First-principles data

HSE gives a threefold-coordinated Ge atom with one dangling bond and three Ge neighbours, near the interface between SiO2 and Ge(001) (1.1 Å into the Ge from interface 2, total charge 0, reaction: Ge• + H2 → Ge-H + H) (remark: one path at one site in one model; not checked against measurements) an energy of the reaction-path starting point relative to the neutral dangling bond and H2 at infinite separation of -0.03 eV, a transition-state energy relative to the isolated neutral dangling bond and gas-phase H2 of 1.47 eV, a ΔEFS vs. DB⁰ + H2(g) of 1.43 eV and an energy of the separated products relative to the separated reactants of 1.44 eV.
LC-ωPBE gives a near-interface Si dangling-bond defect backed by one N and two C at nitrided SiO2 on 4H-SiC(11-20) (0.6 Å into the 4H-SiC from interface 2, total charge 0, reaction: Si• + H2 → Si-H + H) (remark: one path at one site in one model; the same calculation in HSE06 missed its lab check) an energy of the reaction-path starting point relative to the neutral dangling bond and H2 at infinite separation of 0.47 eV and an energy of the separated products relative to the separated reactants of 0.53 eV.
HSE predicts that a near-interface Si dangling-bond defect backed by one Si and two O in SiO2 on Si(111) (1.4 Å into the amorphous SiO2 from interface 1, total charge 0, reaction: Si• + H2 → Si-H + H) (remark: one path at one site in one model; the released atom ends up bonded, not free; an end point may not be fully relaxed; this method missed its lab check) has an energy of the reaction-path starting point relative to the neutral dangling bond and H2 at infinite separation of 0.12 eV and an energy of the separated products relative to the separated reactants of 0.71 eV.
HISS gives silicon dangling bond with two Si neighbors and one O neighbor, near the interface of a Hf0.5Zr0.5O2/SiO2 bilayer on Si(001) (0.5 Å into the Si from interface 4, the lower (001) face of Si against SiO2, total charge 0, reaction: Si• + H2 → Si-H + H) (remark: one path at one site in one model; the released atom ends up bonded, not free; the same calculation in HSE06 missed its lab check) an energy of the reaction-path starting point relative to the neutral dangling bond and H2 at infinite separation of -0.14 eV, a transition-state energy relative to the isolated neutral dangling bond and gas-phase H2 of 0.85 eV, a ΔEFS vs. DB⁰ + H2(g) of -0.62 eV and an energy of the separated products relative to the separated reactants of 0.82 eV.